DFT results

DFT (r2SCAN) predicts that LiSrCu (#62) has a magnetic moment of 0.00 μ_B/atom.

DFT (r2SCAN) gives Ca3IrO6 (#148) a magnetic moment of 0.00 μ_B/atom.

DFT (r2SCAN) gives Tb2PtGa4Si2 (#139) (remark: 4f moments left out) a magnetic moment of 0.00 μ_B/atom.

DFT (r2SCAN) predicts that CoNiPt2 (#123) has a magnetic moment of 0.95 μ_B/atom.

DFT (r2SCAN) gives CrMoO4 (#65) a magnetic moment of 0.00 μ_B/atom.

DFT (r2SCAN) predicts that Ti5GeSb2 (#140) has a magnetic moment of 0.00 μ_B/atom.

DFT (r2SCAN) gives Na2Sr2Si5O13 (#2) a magnetic moment of 0.00 μ_B/atom.

DFT (r2SCAN) predicts that RbBSe3 (#14) has a magnetic moment of 0.00 μ_B/atom.